## 4H-SiC channel with an amorphous Nb₀.₆Ga₀.₄O₂.₁ dielectric
dielectric-dependent PBE0 results
remark: a learned potential made the glass
theoretical gate dielectric bandgap: 5.55 eV

## amorphous Al0.5Dy0.5O1.29N0.14 on GaN
dielectric-dependent PBE0 results
remark: a learned potential made the glass; 4f levels left out
theoretical gate dielectric bandgap: 5.42 eV

## 4H-SiC channel with an amorphous Ta₀.₇Sc₀.₃O₁.₆N₀.₄ dielectric
dielectric-dependent PBE0 results
remark: a learned potential made the glass
theoretical gate dielectric bandgap: 4.54 eV

## amorphous Mg0.8Si0.2O1.2 on GaN
dielectric-dependent PBE0 results
remark: a learned potential made the glass
theoretical gate dielectric bandgap: 6.61 eV

## GaN channel with an amorphous Si₀.₆Nb₀.₄O₁.₆N₀.₄ dielectric
dielectric-dependent PBE0 results
remark: a learned potential made the glass
theoretical gate dielectric bandgap: 5.20 eV

## 4H-SiC channel with an amorphous Sc₀.₉Ti₀.₁O₁.₅₅ dielectric
dielectric-dependent PBE0 results
remark: a learned potential made the glass
theoretical gate dielectric bandgap: 5.87 eV

## 4H-SiC channel with an amorphous Si₀.₅Zr₀.₅O₁.₄₅N₀.₃₆ dielectric
dielectric-dependent PBE0 results
remark: a learned potential made the glass
theoretical gate dielectric bandgap: 5.76 eV

## 4H-SiC channel with an amorphous La₀.₇P₀.₃O₁.₈ dielectric
dielectric-dependent PBE0 results
remark: a learned potential made the glass
theoretical gate dielectric bandgap: 6.26 eV

## 4H-SiC channel with an amorphous Al₀.₉Tm₀.₁O₁.₅ dielectric
dielectric-dependent PBE0 results
remark: a learned potential made the glass; 4f levels left out
theoretical gate dielectric bandgap: 6.97 eV

## 4H-SiC channel with an amorphous Al₀.₅Sc₀.₅O₁.₂₉N₀.₁₄ dielectric
dielectric-dependent PBE0 results
remark: a learned potential made the glass
theoretical gate dielectric bandgap: 5.75 eV

## 4H-SiC channel with an amorphous La₀.₇Ta₀.₃O₁.₈ dielectric
dielectric-dependent PBE0 results
remark: a learned potential made the glass
theoretical gate dielectric bandgap: 5.67 eV

## GaN channel with an amorphous Al₀.₅Zn₀.₅O₀.₉₁N₀.₂₃ dielectric
dielectric-dependent PBE0 results
remark: a learned potential made the glass
theoretical gate dielectric bandgap: 4.28 eV

## GaN channel with an amorphous Al₀.₅Sc₀.₅O₀.₉₁N₀.₃₉ dielectric
dielectric-dependent PBE0 results
remark: a learned potential made the glass
theoretical gate dielectric bandgap: 4.89 eV

## amorphous Sc2Ti2O7 on 4H-SiC
dielectric-dependent PBE0 results
remark: a learned potential made the glass
theoretical gate dielectric bandgap: 5.09 eV

## GaN channel with an amorphous Al₀.₇In₀.₃O₁.₅ dielectric
dielectric-dependent PBE0 results
remark: a learned potential made the glass
theoretical gate dielectric bandgap: 5.08 eV

## GaN channel with an amorphous Ga₂Ge₂O₇ dielectric
dielectric-dependent PBE0 results
remark: a learned potential made the glass
theoretical gate dielectric bandgap: 5.70 eV

## 4H-SiC channel with an amorphous InYO₃ dielectric
dielectric-dependent PBE0 results
remark: a learned potential made the glass
theoretical gate dielectric bandgap: 4.01 eV

## 4H-SiC channel with an amorphous Ta₀.₈Zr₀.₂O₂.₄ dielectric
dielectric-dependent PBE0 results
remark: a learned potential made the glass
theoretical gate dielectric bandgap: 5.56 eV

## GaN channel with an amorphous B₀.₅Hf₀.₅O₁.₂₇N₀.₃₂ dielectric
dielectric-dependent PBE0 results
remark: a learned potential made the glass
theoretical gate dielectric bandgap: 5.82 eV

## amorphous Sc0.9Sr0.1O1.24N0.14 on GaN
dielectric-dependent PBE0 results
remark: a learned potential made the glass
theoretical gate dielectric bandgap: 4.78 eV

## GaN channel with an amorphous GaTaO₄ dielectric
dielectric-dependent PBE0 results
remark: a learned potential made the glass
theoretical gate dielectric bandgap: 6.10 eV

## GaN channel with an amorphous Al₀.₆B₀.₄O₀.₉₁N₀.₃₉ dielectric
dielectric-dependent PBE0 results
remark: a learned potential made the glass
theoretical gate dielectric bandgap: 6.43 eV

## GaN channel with an amorphous La₀.₆Si₀.₄O₁.₇ dielectric
dielectric-dependent PBE0 results
remark: a learned potential made the glass
theoretical gate dielectric bandgap: 6.51 eV

## 4H-SiC channel with an amorphous Nd₂O₃ dielectric
dielectric-dependent PBE0 results
remark: a learned potential made the glass; 4f levels left out
theoretical gate dielectric bandgap: 4.95 eV

## 4H-SiC channel with an amorphous Al₀.₅Sc₀.₅O₀.₉₁N₀.₃₉ dielectric
dielectric-dependent PBE0 results
remark: a learned potential made the glass
theoretical gate dielectric bandgap: 4.89 eV

## amorphous Al0.7Zr0.3O1.65 on GaN
dielectric-dependent PBE0 results
remark: a learned potential made the glass
theoretical gate dielectric bandgap: 6.87 eV

## amorphous Ti0.9Al0.1O1.95 on 4H-SiC
dielectric-dependent PBE0 results
remark: a learned potential made the glass
theoretical gate dielectric bandgap: 4.75 eV

## 4H-SiC channel with an amorphous Nb₀.₈Zr₀.₂O₂.₄ dielectric
dielectric-dependent PBE0 results
remark: a learned potential made the glass
theoretical gate dielectric bandgap: 5.12 eV

## GaN channel with an amorphous Ba₀.₆Zr₀.₄O₁.₄ dielectric
dielectric-dependent PBE0 results
remark: a learned potential made the glass
theoretical gate dielectric bandgap: 5.17 eV

## GaN channel with an amorphous Al₀.₈Y₀.₂O₁.₅ dielectric
dielectric-dependent PBE0 results
remark: a learned potential made the glass
theoretical gate dielectric bandgap: 6.89 eV